Computed values

CdZn3O4 (space group P21), neutral Cd vacancy, 32-atom cell | r²SCAN | average outward relaxation of the first-neighbor shell around the defect: 0.177 angstrom | displacement d_max of the most displaced host atom: 0.565 angstrom